Computed values

| Formula | Space group | Case | Method | Result |
|---|---|---|---|---|
| TaAlSi | P21/m | +1.5% biaxial strain in the (010) plane, other dimensions held | DFT-PBEsol | theoretical VBM–CBM gap 0.0 eV |
| LuCu<sub>6</sub>N<sub>8</sub> | Fm-3m | - | DFT-HSE06 | formation energy 0.9 eV atom⁻¹ |
| Cu<sub>4</sub>ZnCdSn<sub>2</sub>S<sub>8</sub> | C2 | -1% biaxial strain in the (001) plane | DFT-PBEsol | elastic strain energy 1.699 meV atom⁻¹; mean biaxial stress (tension positive) -1.267 GPa |
| Sc<sub>2</sub>Bi<sub>2</sub>Sb<sub>2</sub>S<sub>9</sub> | Cm | - | PET-OMAD-S+D3(BJ) (machine-learned potential) | V/N 22 Å^3/atom |
| TaSiC<sub>2</sub> | P-4m2 | - | vdW-DF2 | V/N 13 Å^3/atom |
| Lu<sub>4</sub>Sb<sub>2</sub>BiAs | R3m | R3m order with 30% unlike pairs | DFT-r2SCAN | near-Fermi-level density of states (DOS, window half-width ≈ 0.4 eV) 0.136 states/eV per atom; total energy minus that of the R-3m configuration in which 40% of pairs are unlike 0.041 meV atom⁻¹ |
| Sr<sub>2</sub>Ni<sub>3</sub>Ag<sub>4</sub> | Fmmm | - | HSE12 | theoretical VBM–CBM gap 0.0 eV |
| bcc Ta | - | +1.12% shear strain between [001] and [110] | PET-MAD-S 1.6 (machine-learned potential) | elastic strain energy 0.289 meV atom⁻¹; shear stress σ<sub>s</sub> 0.504 GPa |